Calculated properties

B-Ta2O5 (space group C2/c, No. 15), -1.5% biaxial strain in (001), no Poisson relaxation by r2SCAN meta-GGA -> elastic strain energy 6.466 meV/atom, mean in-plane normal stress in the tension-positive convention -5.932 GPa
YScAl2N4 (space group P2/m, No. 10), (001) plane strained biaxially by +3.6% by r2SCAN meta-GGA -> elastic strain energy 41.51 meV/atom, mean in-plane normal stress in the tension-positive convention 16.57 GPa
GaAl3P2Sb2 (space group R3m, No. 160), +1.2% shear deformation between [11-20] and [1-100] by PET-MAD-S 1.6 (machine-learned potential) -> elastic strain energy 0.449 meV/atom, shear stress 0.456 GPa
Ga3AlPAs3 (space group R3m, No. 160), (11-20) plane strained biaxially by +1.2% by DFT (PBEsol) -> elastic strain energy 3.086 meV/atom, mean in-plane normal stress in the tension-positive convention 1.844 GPa
KNa4CuO2Se (space group P4/mmm, No. 123), +1.5% uniaxial strain parallel to [001] by r2SCAN meta-GGA -> elastic strain energy 1.192 meV/atom, uniaxial tensile stress (negative in compression) 1.201 GPa
chalcopyrite CuAlSe2, (100) plane strained biaxially by +2% by SevenNet-0 (machine-learned potential) -> elastic strain energy 3.632 meV/atom, mean in-plane normal stress in the tension-positive convention 1.298 GPa
ScGa2AlN4 (space group Amm2, No. 38), +0.75% uniaxial strain parallel to [100] by r2SCAN meta-GGA -> elastic strain energy 0.455 meV/atom, uniaxial tensile stress (negative in compression) 1.828 GPa
greenockite (CdS), -1% uniaxial strain parallel to [11-20] by PET-OMAD-S (machine-learned potential) -> elastic strain energy 0.357 meV/atom, uniaxial tensile stress (negative in compression) -0.472 GPa
ferroelectric orthorhombic HfO2, -1.5% uniaxial strain parallel to [001] by vdW-DF3-opt2 -> elastic strain energy 2.791 meV/atom, uniaxial tensile stress (negative in compression) -4.878 GPa
LaLiSTe (space group R-3m, No. 166), +1.5% biaxial strain in (10-10), no Poisson relaxation by r2SCAN meta-GGA -> elastic strain energy 3.689 meV/atom, mean in-plane normal stress in the tension-positive convention 1.366 GPa
AlGaNP (space group P1, No. 1), +2.25% uniaxial deformation along [100], cell otherwise fixed by DFT (PBEsol) -> elastic strain energy 3.976 meV/atom, uniaxial tensile stress (negative in compression) 3.801 GPa
SnZn4Se5 (space group Imm2, No. 44), (001) plane strained biaxially by +1% by PET-OMat-S (machine-learned potential) -> elastic strain energy 0.782 meV/atom, mean in-plane normal stress in the tension-positive convention 0.480 GPa
Sc2HfN (space group Immm, No. 71), (001) plane strained biaxially by +2.4% by PET-OMat-S (machine-learned potential) -> elastic strain energy 16.36 meV/atom, mean in-plane normal stress in the tension-positive convention 5.838 GPa
Ag5BrI4 (space group I4/mmm, No. 139), (110) plane strained biaxially by +1% by r²SCAN+D4 -> elastic strain energy 1.071 meV/atom, mean in-plane normal stress in the tension-positive convention 0.606 GPa
Bi2WO6 (space group Aea2, No. 41), -1.5% uniaxial strain parallel to [010] by DFT (PBEsol) -> elastic strain energy 0.822 meV/atom, uniaxial tensile stress (negative in compression) -1.274 GPa
ZnAl2SnO6 (space group P-3m1), +1.6% biaxial strain in the (0001) plane by rev-vdW-DF2 -> elastic strain energy 5.092 meV/atom, mean in-plane normal stress in the tension-positive convention 4.280 GPa
tetragonal Cu2HgI4, -3% uniaxial strain parallel to [001] by DFT (PBEsol) -> elastic strain energy 1.417 meV/atom, uniaxial tensile stress (negative in compression) -0.469 GPa
Ga3Al2N4P (space group R3m, No. 160), +1% biaxial strain in (10-10), no Poisson relaxation by PET-OMAD-S (machine-learned potential) -> elastic strain energy 2.895 meV/atom, mean in-plane normal stress in the tension-positive convention 3.621 GPa
CdHgZn2Se4 (space group Cm), -2% uniaxial strain along [100] by DFT (PBEsol) -> elastic strain energy 1.750 meV/atom, uniaxial tensile stress (negative in compression) -1.093 GPa
La2PdCuGe2 (space group P-6m2), +2.4% uniaxial strain along [1-100] by SevenNet-0 (machine-learned potential) -> elastic strain energy 2.382 meV/atom, uniaxial tensile stress (negative in compression) 1.425 GPa
NiSn4 (space group I4/mmm), +2.4% biaxial strain in the (001) plane by MACE-MPA-0 (machine-learned potential) -> elastic strain energy 11.56 meV/atom, mean in-plane normal stress in the tension-positive convention 3.034 GPa
KTlPb2Cl6 (space group R3, No. 146), (10-10) plane strained biaxially by +2% by DFT (PBEsol) -> elastic strain energy 1.617 meV/atom, mean in-plane normal stress in the tension-positive convention 0.401 GPa
NbN (space group I4_1md, No. 109), +2.4% biaxial strain in (001), no Poisson relaxation by CHGNet 0.3.0+D3(BJ) (machine-learned potential) -> elastic strain energy 34.73 meV/atom, mean in-plane normal stress in the tension-positive convention 19.04 GPa
Al4PAs2Sb (space group P-42m, No. 111), +2.4% uniaxial strain parallel to [110] by r2SCAN meta-GGA -> elastic strain energy 4.576 meV/atom, uniaxial tensile stress (negative in compression) 2.550 GPa